the AlN(0001)/ErH2 interface was studied in r²SCAN with HSE06 band edges (remark: this method failed its lab check; 4f levels left out), where its barrier height ΦBn equals 1.11 eV and its barrier height ΦBp equals 4.50 eV.
Hf3Rh5 on GaN(10-10) was studied in r²SCAN with HSE06 band edges (remark: this method failed its lab check), where its barrier height ΦBn equals 0.75 eV and its barrier height ΦBp equals 2.40 eV.
Within r²SCAN+rVV10 with HSE06 band edges, the Au(100)/monolayer Sb2Te3 junction (remark: this method failed a lab check: a barrier's change between two contacts, against spectra) is found to have a barrier height ΦBn of -0.092 eV and a barrier height ΦBp of 0.826 eV.
the β-Ga2O3(100)/YB2 interface was studied in r²SCAN with HSE06 band edges (remark: this method failed its lab check), where its barrier height ΦBn equals 0.10 eV and its barrier height ΦBp equals 4.09 eV.